Simulation summary

| Crystal | Space group | System | Method | Remark | Result |
|---|---|---|---|---|---|
| TiTaNb5N7 | #107 | under 2 GPa | PBEsol | - | density of states within about 0.4 eV of the Fermi level 0.444 states/eV per atom |
| Cd2SeTe | P-6m2 | - | PBE | - | density 6.730 g/cm³; mean distance to the nearest neighbour 2.959 Å; lattice constant a 4.202 Å; lattice constant c 6.960 Å; mean distance from the Cd site to its 7 nearest neighbours 3.030 Å |
| WSeTe | P-6m2 | - | LDA | without LO-TO splitting | highest zone-center phonon frequency 298 cm-1 |
| ScInAlN3 | #156 | - | MS2 | - | mean electron effective mass 0.55 m_e |
| Sn3Si7 | #160 | - | r²SCAN | - | volume 24.3 Å³/atom |
| Mo2SSe3 | - | sheet | PBEsol | doubtful | electron affinity 4.07 eV |
| Cu2NiAl | Fm-3m | - | PBEsol | - | lowest optical phonon at the zone centre (negative if imaginary) 175.9 cm⁻¹ |
| HfNbTi2O8 | P422 | -0.8% biaxial strain in the (100) plane | SevenNet-0 (machine-learned potential) | doubtful: the cells may differ in a second way, such as a distortion that only some of them made, so their differences needn't come from the stated change | energy relative to the unstrained cell -1.760 meV/atom; mean in-plane stress, positive in tension -0.647 GPa |
| CaCu2O2 | #141 | under 15 GPa | PBE | - | volume 11.7 Å³/atom |
| InBSb2 | #115 | under uniaxial strain of -1.5% in the [001] direction | r²SCAN | doubtful | density of states within about 0.2 eV of the Fermi level 0.067 states/eV per atom |
| SnGeC2 | #8 | under biaxial strain of +0.5% in the (001) plane | PET-MAD-S 1.6 (machine-learned potential) | - | energy relative to the unstrained cell 0.891 meV/atom; mean in-plane stress, positive in tension 1.999 GPa |
| molybdenum disulphide | - | 2D sheet, +2.4% equibiaxial in-plane strain | PBE | - | electron affinity 4.65 eV |